First-principles data

ScGa₃O₆ (space group R3); GFN1-xTB (tight binding); mean atomic volume: 10 Å^3/atom
TaWCN (space group Pmm2), +1.5% uniaxial strain along [001]; rev-vdW-DF2; mean atomic volume: 11 Å^3/atom